DFT results

rock-salt GaN (Fm-3m), (001) surface, 10.7 Å film by PET-OMat-S (machine-learned potential) => γ_surf 0.78 J m-2
inverse Heusler Mn2CoAl (F-43m), (110) surface, 8.0 Å film by GGA-PBEsol (remark: doubtful) => γ_surf 2.99 J m-2
(0001) Co3Si surface (P6_3/mmc), 7.9-Å-thick slab by MACE-MPA-0 (machine-learned potential) => γ_surf 2.06 J m-2
(001) rock-salt silver monochloride surface (Fm-3m), 22.2-Å-thick slab by GGA-PBEsol (remark: doubtful: it includes the strain energy of another functional's geometry) => γ_surf 0.23 J m-2
(010) CoGeNiSi surface (Pmn2_1), 5.3-Å-thick slab by optB86b-vdW (remark: doubtful: it includes the strain energy of another functional's geometry) => γ_surf 2.27 J m-2
(100) Ge2IrPt surface (Pmn2_1), 5.5-Å-thick slab by GGA-PBE (remark: doubtful: it includes the strain energy of another functional's geometry) => γ_surf 1.47 J m-2
(110) body-centered cubic gold surface, 6.9-Å-thick slab by EAM (force field) => γ_surf 0.81 J m-2; vs lab value: Au (fcc, Fm-3m): mean surface energy 1.4 J/m²
(11-20) AgInSSe surface (R3m), 5.8-Å-thick slab by DFT-LDA (remark: doubtful: it includes the strain energy of another functional's geometry) => γ_surf 0.83 J m-2
NaBiS2 (sodium bismuth disulfide) (Fdd2), (100)-oriented surface, 9.9-Å-thick slab by r²SCAN (remark: doubtful: it includes the strain energy of another functional's geometry) => γ_surf 0.59 J m-2
(100) NiP4Pb3 surface (I-42m), 11.9-Å-thick slab by MACE-MPA-0 (machine-learned potential) => γ_surf 0.12 J m-2
(100) γ-CuTi-type AgZr surface, 3.4-Å-thick slab by PET-OMat-S (machine-learned potential) => γ_surf 1.48 J m-2
LiZnN (F-43m), (110) surface, 8.6 Å film by PET-OMAD-S (machine-learned potential) => γ_surf 1.13 J m-2
In3GaN3As (P3m1), (11-20) surface, 7.1 Å film by r2SCAN+rVV10 (remark: doubtful: it includes the strain energy of another functional's geometry) => γ_surf 0.72 J m-2
(010) GeNi2Si surface (P2_1/m), 6.8-Å-thick slab by r²SCAN (remark: doubtful: it includes the strain energy of another functional's geometry) => γ_surf 1.75 J m-2
TiIrO4 (Cmmm), (010) surface, 6.5 Å film by PET-OMAD-S (machine-learned potential) => γ_surf 0.86 J m-2
β-Si3N4 (P63/m), (0001) surface, 7.3 Å film by SCAN (remark: doubtful: it includes the strain energy of another functional's geometry) => γ_surf 3.06 J m-2; vs lab value: Si3N4 (phase not stated): mean surface energy 1.8 J/m² (clean powder)
(11-20) ferroelectric lithium metatantalate surface (R3c), 10.4-Å-thick slab by SevenNet-0 (machine-learned potential) => γ_surf 1.14 J m-2
In2CTe (R3m), (11-20) surface, 8.0 Å film by GGA-PBEsol (remark: doubtful: it includes the strain energy of another functional's geometry) => γ_surf 0.54 J m-2
(11-20) NiAs-type chromium(II) telluride surface, 8.1-Å-thick slab by PET-OMat-S (machine-learned potential) => γ_surf 0.41 J m-2
ε-Cu3Sn (Pmmn), (100) surface, 8.5 Å film by r²SCAN (remark: doubtful: it includes the strain energy of another functional's geometry) => γ_surf 0.96 J m-2
(010) FeMo surface (Cmme), 8.3-Å-thick slab by GGA-PBEsol => γ_surf 2.77 J m-2
(110) Co2MnNi surface (Pmm2), 4.1-Å-thick slab by r2SCAN+rVV10 (remark: doubtful: it includes the strain energy of another functional's geometry) => γ_surf 2.33 J m-2
CoNiCu (Imm2), (010) surface, 5.3 Å film by GGA-PBE (remark: doubtful: it includes the strain energy of another functional's geometry) => γ_surf 2.45 J m-2
MgCdSTe (P3m1), (11-20) surface, 8.6 Å film by PBEsol+D3(BJ) (remark: doubtful: it includes the strain energy of another functional's geometry) => γ_surf 0.53 J m-2
V2AlC MAX phase (P63/mmc), (11-20) surface, 4.3 Å film by SCAN (remark: doubtful: it includes the strain energy of another functional's geometry) => γ_surf 2.84 J m-2
(001) SnTi3 surface (Cmcm), 4.7-Å-thick slab by r2SCAN+rVV10 (remark: doubtful: it includes the strain energy of another functional's geometry) => γ_surf 1.86 J m-2
(001) Co3Fe2 surface (C2/m), 4.0-Å-thick slab by MEAM (force field) => γ_surf 2.46 J m-2
(010) AlIn2P2Sb surface (Imm2), 10.6-Å-thick slab by r²SCAN (remark: doubtful: it includes the strain energy of another functional's geometry) => γ_surf 0.68 J m-2
(11-20) Si2TaTi surface (P-6m2), 4.4-Å-thick slab by MS2 (remark: doubtful: it includes the strain energy of another functional's geometry) => γ_surf 2.09 J m-2
(11-20) Ga4InSb5 surface (R3m), 6.6-Å-thick slab by PET-OMat-S (machine-learned potential) => γ_surf 0.42 J m-2
(001) Ruddlesden-Popper distrontium titanate surface, 12.5-Å-thick slab by rigid-ion Morse (force field) => γ_surf 0.68 J m-2
(100) O4RuTa surface (Cmmm), 9.6-Å-thick slab by SevenNet-0 (machine-learned potential) => γ_surf 1.26 J m-2